DFT results

Task: estimate the HSE06 hybrid DFT result for a slab model of the (001) surface of Ag4Cu (approximately 11 Å in thickness, {103}-oriented in the parent tetragonal frame, palladium in place of the outermost silver).
Answer: work function φ 4.65 eV

Task: estimate the AM05 result for Sr substituting for Ba in Ba2Au3SnSb4 (C222) (1 in 6).
Answer: density of states N(E) averaged over approximately E_F ± 0.4 eV 0.326 states/eV per atom

Q: What does DFT (PBEsol) give for Ga3Al2N2P3 (Cm)?
A: The volume is 16.0 A^3/atom.

Task: estimate the HSE06 hybrid DFT result for a neutral vacant silicon site in Ti6Ge2Si (P31m) (54-atom cell, chemical potentials of the pure elements) (remark: doubtful: it includes the strain energy of another functional's geometry).
Answer: formation energy E_f 3.29 eV

Task: estimate the r2SCAN meta-GGA result for RbMnBr3 (P6_3/mmc) (remark: not the ground state).
Answer: elastic stiffness coefficient c11 30.05 GPa, elastic stiffness coefficient c12 10.54 GPa, elastic stiffness coefficient c13 5.89 GPa, elastic stiffness coefficient c33 40.60 GPa, elastic stiffness coefficient c44 -2.23 GPa and maximum site-projected spin moment 4.592 μ_B
Measurements on RbMnBr3 (P63/mmc) find an ordered moment of 3.6 μB (CsNiCl3 type, for Mn, extrapolated to 0 K, neutron diffraction).

Q: What does HSE06 hybrid DFT give for the (010) face of Ba2IrO3 (Immm) (film thickness 4.0 Å) (remark: doubtful)?
A: The work function φ is 1.51 eV.

Task: estimate the BEEF-vdW result for CsCO3 (R-3c).
Answer: computed VBM–CBM gap 0.00 eV

Q: What does r2SCAN meta-GGA give for the (10-10) face of MgYNi2Ga2 (P-3m1) (film thickness 14.4 Å)?
A: The mean nearest-neighbour distance is 2.522 angstrom, the slab thickness between the outermost nuclei is 13.21 angstrom and the minimum distance between any two atoms is 2.295 angstrom.

Task: estimate the HSE06 hybrid DFT result for Mo substituting for Al (site 2 of 2) in D022 TiAl3 (I4/mmm) (1 in 27).
Answer: density of states N(E) averaged over approximately E_F ± 0.4 eV 0.368 states/eV per atom

Q: What does DFT (PBEsol) give for Ag substituting for Ni in Ni4CuIn (F-43m) (1 in 16) (remark: not the ground state; doubtful)?
A: The ΔE_sub is 1.03 eV.

Task: estimate the DFT (PBEsol) result for the (100) face of In4AlPAs4 (I-4m2) (film thickness 8.4 Å).
Answer: electron affinity 4.00 eV

Task: estimate the HSE06 hybrid DFT result for Ag2SiSeTe2 (Cmc2_1).
Answer: computed min. direct gap 1.494 eV